Computed values

Compound  Space group  System  Functional  Net spin moment of the cell [μB]  Largest spin moment on one atom [μB]
AlGaS4Zn  I-4  Au substituting for Zn (AuZn), 1 out of 5  SCAN+rVV10  1  0.303